Computed values

Within LAK on r2SCAN geometries, tetragonal SnO$_2$ (P42/mnm) with 2.08% of the O atoms replaced by Cl (1.1×10²¹ cm⁻³) (host at its undoped r2SCAN lattice constants, regularly spaced neutral dopants with local mm2 symmetry, without spin-orbit effects) (remark: not checked against measurements; another form is close in energy, and other methods may prefer it) is found to have a number of free electrons per dopant of 1.